Computed values

compound; symmetry; case; theory; remark; result
cubic AlNb3; Pm-3n, #223; freestanding (100) thin film (t = 0.98 nm), 7 atomic planes ending in Al/Nb at each surface, along whichever <100> direction in the film plane conducts better, 300 K; r²SCAN; "not checked against measurements; magnetic here, unlike the bulk, perhaps spuriously; functionals differ widely on its moments"; "ballistic conductance per unit width for a Fermi level shift of -0.2 eV 6.08 G₀/nm; ballistic conductance per unit width for a Fermi level shift of -0.1 eV 5.07 G₀/nm; ballistic conductance per unit width for a Fermi level shift of +0.1 eV 5.15 G₀/nm; ballistic conductance per unit width for a Fermi level shift of +0.2 eV 4.83 G₀/nm"
AlN; -; Os incorporated on the Al sublattice, spin magnetic moments of 1 and 0 μB in charge states +2 and +1, respectively; r²SCAN; such values missed their lab check; "relaxation energy in charge state +2, from the equilibrium geometry of charge state +1 0.61 eV; electron–phonon coupling strength (Huang–Rhys factor) in charge state +2, from the geometry of charge state +1 12; effective mode energy in charge state +2, one-dimensional +2/+1 configuration coordinate 40 meV; relaxation energy in charge state +1, from the equilibrium geometry of charge state +2 0.64 eV; electron–phonon coupling strength (Huang–Rhys factor) in charge state +1, from the geometry of charge state +2 12; effective mode energy in charge state +1, one-dimensional +2/+1 configuration coordinate 41 meV"
carbon substituting for oxygen together with added hydrogen near the amorphous SiO2/amorphous InGaZnO4 interface; -; d_int = 2.2 Å (in a-InGaZnO4, from interface #2); r²SCAN; "one site in one model; includes a wider rearrangement of the stack; an unsure charge correction; the passivant doesn't stay bonded at the defect; not checked against measurements"; "hydrogen binding energy (positive when bound, relative to the free atom) for a charge-conserving reaction at q = +4 1.93 eV; energy required to remove the H atom to a free atom, with the Fermi level at the VBM of amorphous InGaZnO4 4.16 eV; hydrogen binding energy (positive when bound, relative to the free atom) for a midgap Fermi level in amorphous InGaZnO4 3.41 eV; binding energy with respect to atomic H (positive = exothermic binding) at EF = EC of amorphous InGaZnO4 2.65 eV"
2D NbOCl2 (monolayer, NbOI2 prototype); -; biaxial strain of -1%, optimized from a polar starting geometry; DFT-LDA; "not checked against measurements; it has no polar well"; "valence band edge referenced to the upper vacuum level -6.102 eV; conduction band minimum relative to the top vacuum level -5.501 eV"
gaseous Co(NO); -; name: nitrosylcobalt; binary-encounter-Bethe (BEB) theory on Hartree-Fock orbitals with an ωB97M-V threshold; "not checked against measurements; its ionization threshold is unsure; Hartree-Fock's electronic state differs from DFT's, so it's rougher; a ground state's spin is unsure; spin-contaminated; lacks the spin-orbit correction"; "total electron ionization cross section at 50 eV 6.28 Å²; total electron ionization cross section at 70 eV 6.77 Å²; total electron ionization cross section at 100 eV 6.84 Å²; total electron ionization cross section at 200 eV 5.98 Å²; total electron ionization cross section at 500 eV 3.93 Å²; total electron ionization cross section at 1000 eV 2.52 Å²"
O vacancy in amorphous Sn–Zn–O with a cation ratio Sn:Zn of 1:2; -; -; HSE; "a learned potential made the glass; not checked against measurements"; inter-site standard deviation of the lowest single-step vacancy migration energy, charge +2 0.35 eV
AlCl adlayer on Al-terminated Ni2Al3(10-11); -; cell cross-section 1.21 nm^2; RPBE//rev-vdW-DF2; "not checked against measurements; at best metastable in rev-vdW-DF2"; average chemisorption or physisorption energy per adsorbate at 10.8 per nm², negative if bound -1.25 eV
initially bare monoclinic HfO2(-111), then modified (O replaced by 2 Cl: 0.8 per nm²); -; recoil ejection of HfCl from the surface, kick along the outward normal to the group HfCl as a whole with ligands that it shared with its neighbours, which has 5 Hf-O, 1 Hf-Cl and 1 Cl-Hf bonds to the surface and whose Hf lies 1.77 Å below the highest atom, 1.31 nm² cell at 0 K, one trajectory after a recoil of 19.6 eV; r2SCAN molecular dynamics; may be off, as the trajectory didn't conserve energy well; "potential energy change ΔV at 13.9 fs along the trajectory 1.88 eV; potential energy change ΔV at 25.55 fs along the trajectory 4.14 eV; potential energy change ΔV at 41.04 fs along the trajectory 6.60 eV; potential energy change ΔV at 57.25 fs along the trajectory 8.62 eV; potential energy change ΔV at 77.99 fs along the trajectory 11.10 eV; potential energy change ΔV at 108.08 fs along the trajectory 12.74 eV"